Calculated properties

| formula | space group | system | method | remark | lowest optical phonon at the zone centre (negative if imaginary) [cm⁻¹] |
|---|---|---|---|---|---|
| MoWIr₄Al₂ | P4/mmm, #123 | - | PET-OMat-S (machine-learned potential) | - | 107.0 |
| CB₄Cl₆O | R3m, #160 | - | optB88-vdW | - | 34.59 |
| C₇H₇NO₃S | P-1, #2 | under an applied pressure of 2 GPa | rVV10 | - | 55.28 |
| Sb2GaPAs2 | Imm2 | - | GGA-PBEsol | - | 52.26 |
| Sr₂UMgO₆ | Fm-3m, #225 | - | GGA-PBEsol | - | -176.2 |
| Al4ZrHfO10 | Amm2 | - | SevenNet-l3i5 (machine-learned potential) | - | -101.6 |
| Sn3Ge2Si | P3m1 | - | MACE-MPA-0 (machine-learned potential) | - | 20.84 |
| FeCo₄Pt₆Zn | Pmm2, #25 | - | SevenNet-l3i5 (machine-learned potential) | - | -39.29 |
| MnInSi | Pnma, #62 | - | MACE-MPA-0 (machine-learned potential) | doubtful: it relaxed to a cell whose proportions differ from the given one's by over 8% | -65.15 |
| AgAl7 | Fm-3m | - | MACE-MPA-0 (machine-learned potential) | - | 68.78 |
| In₂Sn | Fm-3m, #225 | same cell size and shape as In₂Ge | vdW-DF-cx | - | 113.2 |
| InWN₃ | Pmc2₁, #26 | - | PET-MAD-S 1.6 (machine-learned potential) | - | 50.37 |